Simulation summary

LaY2Lu3O9 (Cm) | r2SCAN meta-GGA (remark: doubtful) | directional harmonic mean hole mass ⟨1/mh*⟩⁻¹: 2.278 mₑ
MnFe3Ge4 (R3), keeping the MnFe3Si4 lattice | PBEsol+DMFT | calculated energy gap: 0.0 eV
Mg2Ge3ZnO6 (Pm) | HSE06+BSE | median optical excitation energy: 5.530 eV
RbCuF6 (R-3) | r2SCAN meta-GGA | c44: 3.59 GPa | Poisson's ratio (Voigt–Reuss–Hill average): 0.336 | longitudinal wave velocity of the polycrystalline aggregate: 2.788 km/s | polycrystalline shear wave velocity: 1.385 km/s | ΘD (elastic): 189.1 K
C8H12S4 (P-1) | HSE06+D3 | longest S–X distance (X = first-shell neighbor): 1.610 Å
U2Ni3Al (P6_3/mmc) | PBEsol+SOC (remark: doubtful) | magnetic moment per atom: 0.2 Bohr magnetons per atom
Sc3GeN (Pm-3m), external pressure of 12 GPa | r²SCAN+SOC | density of states N(E) averaged over approximately EF ± 0.2 eV: 0.499 states/eV per atom
NaTlIn2ICl3 (Pm) | PET-OMat-S (machine-learned potential) | E_form: -1.1 eV per atom
Hf4Al3 (P6/mmm), (0001)-plane biaxial strain: +4.5%, cell clamped out of plane | PET-OMat-S (machine-learned potential) | strain energy: 55.11 meV atom⁻¹ | ⟨σ∥⟩ (tension positive): 9.351 GPa
Ba4CuAgIn2O8 (I4/mmm) | MACE-MPA-0 (machine-learned potential) | E_form: -1.7 eV per atom
RuAsS (P2_1), keeping the RuAsSe lattice | GLLB-SC (remark: doubtful) | directional harmonic mean hole mass ⟨1/mh*⟩⁻¹: 1.543 mₑ
CsOsF6 (R-3m), +1% uniaxial strain along [1-100] | GGA-PBEsol (remark: doubtful) | CBM effective mass: 4.98 mₑ